CoNiIr4 (space group P4/mmm) by MACE-MPA-0 (machine-learned potential) -> E_form 0.04 eV per atom
tetragonal Y₃Au₂In (space group P4/mmm), +2% (100) biaxial strain by r2SCAN+SOC -> N(E) within ~0.2 eV of E_F 0.583 states/eV per atom, E_strain 6.426 meV/atom, mean in-plane stress σ_∥ (positive = tensile) 2.127 GPa
Al2AgCu5 (space group P4/mmm) by EAM (force field) -> lowest ω_opt(Γ) (< 0 if imaginary) 105.0 cm⁻¹
Ga3AlSbAs3 (space group Pm) by LAK -> calculated band gap 0.86 eV
cubic V₆Sn₂O (space group Fm-3m) by PBEsol (remark: without LO-TO splitting) -> ω_max(Γ) 457 cm⁻¹
TaRuCo (space group P63/mmc), +3% uniaxial strain along [0001] by LDA -> N(E) within ~0.2 eV of E_F 0.666 states/eV per atom, E_strain 13.94 meV/atom, applied uniaxial stress (σ > 0 for tension) 11.12 GPa
hexagonal LiBa₂AgSb₂ (space group P-6m2) by HSE06 -> cell volume per atom 31.8 Å3/atom
BaRu2Sb2 (space group I4/mmm) by PET-OMat-S (machine-learned potential) -> cell volume per atom 25.2 Å3/atom